First-principles data

r2SCAN gives HfRhIrAl in I-4m2, tetragonal an orbital-resolved DOS at E<sub>F</sub> for Hf 5d (eV⁻¹ per Hf atom) of 0.20, an orbital-resolved DOS at E<sub>F</sub> for Rh 4d (eV⁻¹ per Rh atom) of 0.23, an orbital-resolved DOS at E<sub>F</sub> for Ir 5d (eV⁻¹ per Ir atom) of 0.17 and an orbital-resolved DOS at E<sub>F</sub> for Al 3p (eV⁻¹ per Al atom) of 0.14.

r2SCAN predicts that MgRu<sub>5</sub>Ga<sub>6</sub> in Immm, orthorhombic has an orbital-resolved DOS at E<sub>F</sub> for Ru 4d (eV⁻¹ per Ru atom) of 0.34, an orbital-resolved DOS at E<sub>F</sub> for Ga 4s (eV⁻¹ per Ga atom) of 0.013 and an orbital-resolved DOS at E<sub>F</sub> for Ga 4p (eV⁻¹ per Ga atom) of 0.089.

r2SCAN predicts that Nb<sub>3</sub>N in Pnma, orthorhombic has an orbital-resolved DOS at E<sub>F</sub> for Nb 4d (eV⁻¹ per Nb atom) of 0.35 and an orbital-resolved DOS at E<sub>F</sub> for N 2p (eV⁻¹ per N atom) of 0.032.

r2SCAN predicts that La3Pd7P4 in C2/m has an orbital-resolved DOS at E<sub>F</sub> for La 5d (eV⁻¹ per La atom) of 0.21, an orbital-resolved DOS at E<sub>F</sub> for La 4f (eV⁻¹ per La atom) of 0.039, an orbital-resolved DOS at E<sub>F</sub> for Pd 4d (eV⁻¹ per Pd atom) of 0.26 and an orbital-resolved DOS at E<sub>F</sub> for P 3p (eV⁻¹ per P atom) of 0.34.